Calculated properties

Formula, Space group, Case, Theory, Result
PtHfS2Se2, #156, uniaxial strain ∥ [1-100]: +2%, LDA (VWN), calculated band gap 0.4 eV
CSi9, #119, -, PET-OMAD-S (machine-learned potential), formation energy 0.1 eV per atom